First-principles data

LDA predicts that Sc3C2Ge (P6_3/mmc, no. 194) ((11-20)-plane biaxial strain: -2.25%) has a mean density of states in a window of roughly ±0.4 eV centred on EF of 0.604 states/eV per atom.
PET-OMat-S (machine-learned potential) gives Sc8Ru2ZnHg (I4/mmm) (remark: without LO-TO splitting) a highest-frequency Γ mode without LO–TO splitting of 273 cm^-1.
r2SCAN predicts that CuAu2SbS4 (I-42m, no. 121) (at the lattice parameters of Ag2CuSbS4) has a mean density of states in a window of roughly ±0.2 eV centred on EF of 0.241 states/eV per atom.
r2SCAN gives Ga2Fe (P4/mmm, no. 123) (remark: not the ground state; doubtful) a mean density of states in a window of roughly ±0.2 eV centred on EF of 0.662 states/eV per atom and a mean Fermi speed of 4.228 10⁵ m/s.
LDA predicts that SiGe (Pmma, no. 51) has a mean atomic volume of 21.2 Å3/atom.
SevenNet-l3i5+D3(BJ) (machine-learned potential) gives ScLuH2Br4 (P-6, no. 174) a K0 of 37 GPa.
PBEsol gives Hf3ZrO8 (I-42m) (-1% biaxial strain in the (001) plane) a static relative permittivity of 50.9.
PET-MAD-S 1.6+D3(BJ) (machine-learned potential) gives Si2HCl5 (P21/c) (at 1.5 GPa) a frequency of the lowest Γ-point optical mode (negative values denote imaginary frequencies) of 27.84 cm^-1.